DFT results

compound & system & theory & remark & E$_{vac}$ − E$_{VBM}$(bulk) at the positive polar surface [eV] & bulk-referenced IP on the negative side of the polarization [eV] \\
\hline
freestanding HfO$_2$ membrane with (111) faces and 3 cation layers, derived from the polar oIII polymorph (Pca2_1) & polar axis c, in-plane lattice relaxed, with areas as cut, bare & r2SCAN+rVV10 & the same calculation in HSE06 missed its lab check; the k-mesh can miss a band edge & 6.68 & 8.06 \\